When a neutral In antisite on the Sb site (site 2 of 2) in In4AsSb3 (P-1) (32 atoms per supercell, pure elements as reference) is calculated with AM05 (remark: doubtful: it includes the strain energy of another functional's geometry), the E_form is -0.06 eV.